First-principles data

We ran PBEsol ΔSCF on r²SCAN+rVV10 geometries on a C atom (in CH3; bonded to 3 H, and to Si of the surface; one of 2 alike) of reacted AlMe3 (split into CH3Al (on Co and Si) and 2 × CH3 (on Si)) on clean Si-Co-Si trilayer-terminated CoSi2(111) (surface concentration Γ = 0.91 nm⁻²) (remark: not checked against measurements; other products may be lower) and found that its core-level C 1s binding-energy shift (relative to C bonded to 3 H and Al in gaseous AlMe3, after adding the adsorbate-free surface's work function) is -0.89 eV.